Computed values

compound, symmetry, theory, volume [Å³ per atom]
Ag₅SbO₄Te, No. 129, DFT (PBEsol), 17.3